Q: What does LDA on r2SCAN+rVV10 geometries give for a polar o-phase (Pca21) HfO2 (100) film with 6 layers of metal ions and vacuum on both sides (polar along c, 1×2 lateral cell, bare faces, Al–F co-doping (1 Al for Hf, 1 F for O) per 51 Å², at the first subsurface cation layer) (remark: the same calculation in r2SCAN+rVV10 missed its lab check; includes a lasting rearrangement of the host; the doped film is only metastable with the dopants in the middle; includes a rearrangement of a face with the dopants in the middle)?
A: The dopant segregation energy referenced to the central layers of the film (negative values favour segregation) is -0.597 eV per Al.